Task: estimate the GGA-PBE result for the (100) facet of Pt2GeSi [Pmn21, orthorhombic] (5.4 Å thick).
Answer: near-Fermi-level density of states (DOS, window half-width ≈ 0.2 eV) 0.454 states/eV per atom